First-principles data

Ag2Ga2Te3S [C2], (110) surface, ending in Ag over Te and, on the other side, ending in Te over Ga, Te and Ga by r2SCAN+rVV10 → average surface energy of the two slab faces 0.42 J m⁻², isotropic part of the mean tensile surface stress 0.3 N/m
NiSi64 (1 1 1) surface [P-43m, cubic], top layer 16 Si, then 16 Si, 16 Si, 16 Si and Ni and, on the other side, top layer Ni, then 16 Si by r2SCAN → average surface energy of the two slab faces 1.65 J m⁻², isotropic part of the mean tensile surface stress 0.2 N/m
Nb3S5 [P1], (01-1) surface, ending in half a plane of Nb over 5 S by r2SCAN → average surface energy of the two slab faces 0.70 J m⁻², isotropic part of the mean tensile surface stress 0.0 N/m
Ti3VC3 [Cmcm], (110) surface, ending in TiC over TiC and, on the other side, ending in V over TiC2 by r2SCAN → average surface energy of the two slab faces 2.77 J m⁻², isotropic part of the mean tensile surface stress 1.0 N/m
TaIrSi [Pnma], (100) surface, ending in half a plane of Ta over Ta and, on the other side, ending in half a plane of Ta over Ir by r2SCAN → average surface energy of the two slab faces 3.16 J m⁻², isotropic part of the mean tensile surface stress -0.2 N/m
Y2Pd (1 0 0) surface [Pnma, orthorhombic], top layer Y, then Pd and, on the other side, top layer Y, then Y by r2SCAN → average surface energy of the two slab faces 1.21 J m⁻², isotropic part of the mean tensile surface stress 1.6 N/m
LaMnCoGe2 (1 0 3) surface [I-4m2, tetragonal], top layer half a plane of Mn, then Ge and, on the other side, top layer half a plane of Mn, then Co by r2SCAN → average surface energy of the two slab faces 1.24 J m⁻², isotropic part of the mean tensile surface stress 1.1 N/m
rubidium copper trichloride (0 0 1) surface [C2/c, monoclinic], top layer Cl, then Cu and, on the other side, top layer Rb, then Cl by r2SCAN → average surface energy of the two slab faces 0.23 J m⁻², isotropic part of the mean tensile surface stress 0.2 N/m
CaMg2Ag2Sn2 (01-12) surface [R-3m, rhombohedral], top layer Ca, then Ag and, on the other side, top layer Ag, then Mg by r2SCAN → average surface energy of the two slab faces 0.91 J m⁻², isotropic part of the mean tensile surface stress 0.0 N/m
CaNi4O8 [R-3m], (01-12) surface, ending in O over O and 2 Ni and, on the other side, ending in 2 O over CaNi2 by r2SCAN+U → average surface energy of the two slab faces 0.92 J m⁻², unoccupied surface-state position below the conduction band edge 0.33 eV, isotropic part of the mean tensile surface stress 2.0 N/m
Mg3GeN (1 0 0) surface [Pm-3m, cubic], top layer MgGe, then Mg2N and, on the other side, top layer Mg2N, then MgGe by r2SCAN → average surface energy of the two slab faces 0.92 J m⁻², isotropic part of the mean tensile surface stress 1.9 N/m
Ag2Te2O7 [Imma], (110) surface, ending in O over O and 2 O and, on the other side, ending in O over 2 O by r2SCAN → average surface energy of the two slab faces 0.82 J m⁻², isotropic part of the mean tensile surface stress 2.0 N/m